{"compound": "inverse perovskite Sc3AlC", "system": "neutral Al antisite on the C site, supercell of 40 atoms", "method": "PBE", "mean outward shift of the defect site's first shell of neighbours [Å]": 0.178, "largest shift of a host atom [Å]": 0.178}
{"compound": "TaGe2", "space_group": "P3212", "system": "neutral Ta vacancy, 27-atom cell", "method": "PBE", "mean outward shift of the defect site's first shell of neighbours [Å]": -0.056, "largest shift of a host atom [Å]": 0.140}